First-principles data

Cu₂Sb (space group P4/nmm), (001)-oriented surface, 12.3 Å film | MACE-MPA-0 (machine-learned potential) | surface energy σ: 0.4 J/m2
WMoGe2Si2 (space group C2/m), (100) surface, 8.0 Å film | WC (remark: doubtful: it includes the strain energy of another functional's geometry) | surface energy σ: 2.0 J/m2